First-principles data

Calculations on the (101) surface of Ga2GeTe [I-42d] (ending in half a plane of Ga over Te) with r2SCAN+rVV10 yield an outward displacement of the outermost Ga atoms relative to the slab centre of -0.77 Å. With r²SCAN, we obtain for a (100) slab of Y2MgGe2 [P4/mbm, No. 127] (terminated by a half layer of Mg, with Ge beneath) a work function of 3.85 eV. Calculations on a (010) slab of monoclinic Gd2MoO6 (terminated by 2 O, with 2 O, 2 O and 3 Gd beneath, from the bulk band edges) with r²SCAN yield an IP of 6.94 eV. With r2SCAN+rVV10 with HSE06 band edges, we obtain for Sn substituting for In in InAlSb2 [R3m, No. 160] (in the growth regime where the defect forms most readily) (remark: further charges may be stable) an E_form at the VBM (q = +1) of -0.23 eV, an E_form at the VBM (q = -1) of 2.01 eV and an E_form at the VBM (q = -2) of 3.88 eV. With r²SCAN, we obtain for the (001) surface of X2-Y2SiO5 [C2/c] (ending in Y over O and O) a position of filled surface states above the valence band edge of 0.17 eV, an energy separation of unfilled surface states below the conduction-band bottom of 0.66 eV and a half the trace of the surface stress tensor (tensile positive) of 0.0 N/m. Calculations on a (010) slab of Ag2SiS3 [Cc, No. 9] (S-terminated, with SiS beneath) with r²SCAN yield a half the trace of the surface stress tensor (tensile positive) of 0.7 N/m. Calculations on Al substituting for Zr paired with N substituting for O in baddeleyite (ZrO2) with PBE0 (remark: Al_Zr–N_O(+4) has rearranged away from the named sites) yield a transition level (+4/+3) above Ev of 1.46 eV. With r2SCAN with HSE06 band edges, we obtain for Mg substituting for Pr in Pr2MoB2O9 [P-1, No. 2] (lattice site 2i, frac. coords [0.13, 0.42, 0.31]) a PL FWHM (300 K, electron capture, initial charge 0) of 0.78 eV.